Calculations on substitutional lutetium on the scandium site (Lu_Sc) in strontium scandate (SrSc2O4) (Cmcm, #63) (1/12 substitution) with AM05 (remark: doubtful: it includes the strain energy of another functional's geometry) yield a substitution energy E_sub of 0.20 eV.